Calculated properties

When the reaction N-H* + IMe → N* and (IMe·H)* (IMe = 1,3-dimethylimidazol-2-ylidene) on amorphous Si3N4 with 4.3 NH2 and 4.3 NH per nm² (1.16 nm² cell) is calculated with r²SCAN+rVV10 (remark: one patch of a glass that a learned potential made; the slab has a lower form), the H-C distance at the transition state (a bond that the reaction forms) is 1.30 Å, the N-H distance at the transition state (a bond that the reaction breaks) is 1.42 Å, the lower bound on the transition state's imaginary frequency is 873 cm-1 and the zero-point correction to the transition-state energy (relative to the separated reactants) is -0.04 eV.

We ran r²SCAN+rVV10 on the reaction O-H* + HfCpCl3 → O-HfCl3* + CpH (HfCpCl3 = trichloro(cyclopentadienyl)hafnium) on a-Ta2O5 with a surface OH coverage of 4.7 per nm² (surface cell area 1.27 nm²) (remark: one patch of a glass that a learned potential made; other bonds change too; the slab has a lower form) and found that its H-C distance at the transition state (a bond that the reaction forms) is 1.32 Å, its Hf-O distance at the transition state (a bond that the reaction forms) is 2.01 Å, its O-H distance at the transition state (a bond that the reaction breaks) is 1.32 Å and its lower bound on the transition state's imaginary frequency is 989 cm-1.

We ran r²SCAN+rVV10 on the reaction O-H* + AlMe2(OiPr) → O-AlMe(OiPr)* + CH4 (first ligand exchange) on hydroxylated beta-Ga2O3 (010) surface with 5.8 terminal and 5.8 bridging OH groups per square nanometre (1.37 nm² supercell) and found that its H-C distance at the transition state (a bond that the reaction forms) is 1.34 Å, its Al-O distance at the transition state (a bond that the reaction forms) is 2.86 Å, its O-H distance at the transition state (a bond that the reaction breaks) is 1.31 Å, its Al-C distance at the transition state (a bond that the reaction breaks) is 2.09 Å and its lower bound on the transition state's imaginary frequency is 935 cm-1.

We ran r²SCAN+rVV10 on the reaction O-H* + O-Mg(C5H5)* → (O)2Mg* + CpH (later ligand exchange; following O-H* + MgCp2 → O-Mg(C5H5)* + CpH; the grafted Mg is bonded to one O and two OH of the surface) on α-Al2O3(0001), hydroxylated, 15.3 bridging OH groups/nm² (1.37 nm² supercell) and found that its H-C distance at the transition state (a bond that the reaction forms) is 1.23 Å, its O-H distance at the transition state (a bond that the reaction breaks) is 1.52 Å, its Mg-C distance at the transition state (a bond that the reaction breaks, shortest of 5) is 2.46 Å, its Mg-C distance at the transition state (a bond that the reaction breaks, longest of 5) is 3.22 Å and its lower bound on the transition state's imaginary frequency is 306 cm-1.

When the reaction Si-H* + AlEt3 → Si-AlEt2* + C2H6 (ligand exchange on a hydrogen-ended surface) on silicon (100)-(2×1) surface, dimer dangling bonds each saturated by one H (1.18 nm² supercell) is calculated with r²SCAN+rVV10, the H-C distance at the transition state (a bond that the reaction forms) is 1.57 Å, the Al-Si distance at the transition state (a bond that the reaction forms) is 2.69 Å, the Si-H distance at the transition state (a bond that the reaction breaks) is 1.83 Å, the Al-C distance at the transition state (a bond that the reaction breaks) is 2.13 Å and the lower bound on the transition state's imaginary frequency is 1057 cm-1.

When the reaction O-H* + RuCpEt(CO)2 → O-Ru(C5H5)(CO)2* + C2H6 (RuCpEt(CO)2 = dicarbonyl(cyclopentadienyl)(ethyl)ruthenium) on methylated amorphous SiO2 with 2.8 Si-CH3/nm² and 1.4 OH/nm² (model of SiOCH) (surface cell area 1.45 nm²) is calculated with r²SCAN+rVV10 (remark: one patch of a glass that a learned potential made; the slab may have a lower form), the H-C distance at the transition state (a bond that the reaction forms) is 1.22 Å, the Ru-O distance at the transition state (a bond that the reaction forms) is 2.93 Å, the O-H distance at the transition state (a bond that the reaction breaks) is 1.61 Å, the Ru-C distance at the transition state (a bond that the reaction breaks) is 2.43 Å and the lower bound on the transition state's imaginary frequency is 250 cm-1.

When the reaction C4H9* + H2 → C4H10 + H* at a full inhibitor layer of butanethiol (bound by BuSH → C4H9* + S* + ½ H2; 2.7 per nm²) on W(110) (clean surface) (surface cell area 1.48 nm²) is calculated with r²SCAN+rVV10, the H-C distance at the transition state (a bond that the reaction forms) is 1.48 Å, the H-H distance at the transition state (a bond that the reaction breaks) is 2.38 Å, the C-W distance at the transition state (a bond that the reaction breaks, shortest of 4) is 2.42 Å, the C-W distance at the transition state (a bond that the reaction breaks, longest of 4) is 3.68 Å, the lower bound on the transition state's imaginary frequency is 1093 cm-1 and the zero-point correction to the transition-state energy (relative to the separated reactants) is 0.11 eV.

When the reaction C5H5* + H* → CpH (ligand's removal by adsorbed hydrogen; following CpH → C5H5* + H*) on clean (0001) surface of Ru (1.01 nm² supercell) is calculated with r²SCAN+rVV10, the H-C distance at the transition state (a bond that the reaction forms) is 1.39 Å, the H-Ru distance at the transition state (a bond that the reaction breaks, shortest of 3) is 1.72 Å, the H-Ru distance at the transition state (a bond that the reaction breaks, longest of 3) is 3.31 Å, the C-Ru distance at the transition state (a bond that the reaction breaks, shortest of 6) is 2.13 Å, the C-Ru distance at the transition state (a bond that the reaction breaks, longest of 6) is 2.77 Å and the lower bound on the transition state's imaginary frequency is 716 cm-1.

When the reaction PH2* → PH* + H* (decomposition of an adsorbed fragment; the group's H moves to a surface C atom that is two bonds from its site) at two neighbouring atoms of a step's edge (C-PH2 and bare C) on otherwise H-covered 4H-SiC(0001) with bilayer steps (2.62 nm² cell) is calculated with r²SCAN+rVV10, the H-C distance at the transition state (a bond that the reaction forms) is 1.62 Å, the P-H distance at the transition state (a bond that the reaction breaks) is 1.66 Å and the lower bound on the transition state's imaginary frequency is 1460 cm-1.

When the reaction H2(g) + C2H5* → H* + C2H6(g) (exchange with a surface group; the molecule's H atom bonds to the surface group's C atom, and the rest of the molecule stays on the surface) at a surface Al atom on otherwise H-covered AlN(0001) (H on three top atoms in four, a neighbouring Al bears H, 1.00 nm² cell) is calculated with r²SCAN+rVV10 (remark: the saddle covers only part of the step), the H-C distance at the transition state (a bond that the reaction forms) is 1.42 Å, the H-H distance at the transition state (a bond that the reaction breaks) is 1.05 Å, the Al-C distance at the transition state (a bond that the reaction breaks) is 2.16 Å and the lower bound on the transition state's imaginary frequency is 960 cm-1.